r2SCAN run on LaScSn (P4/nmm, #129) finished: dNN(Sc–Sn) = 3.05 Å, dNN(La–Sn) = 3.39 Å
r2SCAN+rVV10 run on VTe4At (P-1, #2) finished: shortest Te–Te distance = 2.70 Å, dNN(V–Te) = 2.73 Å, dNN(Te–At) = 3.38 Å
r2SCAN run on CsBe2F5 (C2, #5) finished: dNN(Be–F) = 1.49 Å, dNN(Cs–F) = 2.97 Å
r2SCAN run on CsCl-type AuZn finished: dNN(Au–Zn) = 2.73 Å
r2SCAN run on Fe3RhAs8 (P2/m, #10) finished: dNN(Fe–As) = 2.34 Å, dNN(Rh–As) = 2.47 Å
r2SCAN+U+rVV10 run on Rb3PbCr2Br9 (Cm, #8) finished: dNN(Cr–Br) = 2.51 Å, dNN(Pb–Br) = 2.87 Å, dNN(Rb–Br) = 3.36 Å
r2SCAN+rVV10 run on AlSbTe3 (P2_1/m, #11) finished: dNN(Al–Te) = 2.54 Å, dNN(Sb–Te) = 2.94 Å
r2SCAN run on LiDySn (P6_3mc, #186) finished: dNN(Li–Sn) = 2.70 Å, dNN(Li–Dy) = 3.10 Å
r2SCAN run on CuAu2Zn8 (C2/m, #12) finished: dNN(Cu–Zn) = 2.50 Å, shortest Zn–Zn distance = 2.52 Å, dNN(Au–Zn) = 2.67 Å
r2SCAN run on Lu2Au2Sn (P4_2/mnm, #136) finished: shortest Au–Au distance = 2.83 Å, dNN(Lu–Au) = 2.87 Å, dNN(Au–Sn) = 3.06 Å
r2SCAN run on Sc6MnAs2 (P-62m) finished: dNN(Sc–Mn) = 2.70 Å, dNN(Sc–As) = 2.80 Å
r2SCAN run on Cs2Rb(CO3)2 (C2/m, #12) finished: dNN(C–O) = 1.28 Å, dNN(Rb–O) = 2.82 Å, dNN(Cs–O) = 3.18 Å
r2SCAN run on LaZrIr (P4/nmm) finished: dNN(Zr–Ir) = 2.71 Å, dNN(La–Ir) = 2.84 Å
r2SCAN run on La2TeO6 (lanthanum orthotellurate) (P321, #150) finished: dNN(Te–O) = 1.93 Å, dNN(La–O) = 2.35 Å
r2SCAN run on SrPdP2 (Cmcm, #63) finished: shortest P–P distance = 2.42 Å, dNN(Pd–P) = 2.43 Å, dNN(Sr–P) = 3.15 Å
r2SCAN+U run on RbCa2PuCl8 (P2/m) finished: dNN(Ca–Cl) = 2.71 Å, dNN(Pu–Cl) = 2.71 Å, dNN(Rb–Cl) = 3.11 Å
r2SCAN run on La2Co5Ga4 (Fmmm) finished: dNN(Co–Ga) = 2.38 Å, dNN(La–Ga) = 3.15 Å
r2SCAN run on Zr6AlSe2 (Pnnm, #58) finished: dNN(Zr–Se) = 2.74 Å, dNN(Zr–Al) = 2.80 Å
r2SCAN run on Hf4Rh2In5 (P2/m, #10) finished: dNN(Hf–Rh) = 2.66 Å, dNN(Rh–In) = 2.84 Å, shortest In–In distance = 2.99 Å
r2SCAN+rVV10 run on NaTlBeI4 (P21/m) finished: dNN(Be–I) = 2.41 Å, dNN(Na–I) = 3.14 Å, dNN(Tl–I) = 3.45 Å
r2SCAN+rVV10 run on Ba2FeSe3 (Pnma, #62) finished: dNN(Fe–Se) = 2.45 Å, dNN(Ba–Se) = 3.21 Å
r2SCAN run on CaNi2CuGa4 (R-3m, #166) finished: dNN(Ni–Ga) = 2.43 Å, dNN(Cu–Ga) = 2.51 Å, dNN(Ca–Ga) = 3.06 Å
r2SCAN+U run on Tl2Ni3F8 (C2/m) finished: dNN(Ni–F) = 1.99 Å, dNN(Tl–F) = 2.55 Å
r2SCAN run on Sc3Pd4Cd (R-3m, #166) finished: dNN(Sc–Pd) = 2.71 Å, dNN(Pd–Cd) = 2.88 Å